Calculated properties

| compound | space group | theory | net moment [μB per atom] |
|---|---|---|---|
| MgRh₂PtB | P4/mmm, #123 | r²SCAN | 0.08 |
| Li₂AgGeF₈ | Cmmm, #65 | r²SCAN | 0.00 |
| V₄Cr₂Zn₃C₃ | C2/c, #15 | r²SCAN | 0.00 |
| YbIrF6 | Fm-3m | r²SCAN | 0.12 |
| Fe₄Pt₅Zn | P4/mmm, #123 | r²SCAN | 1.45 |
| ScZr₃Sn₂ | P-4m2, #115 | r²SCAN | 0.00 |
| FrYbSe₂ | R-3m, #166 | r2SCAN+rVV10 | 0.00 |
| Ca₂FeSi₂ | C2/m, #12 | r²SCAN | 0.00 |